Calculated properties

compound, symmetry, case, theory, volume [Å³ per atom]
CoCuAl3, I4mm, +1% (001) biaxial strain, GGA-PBE, 13.4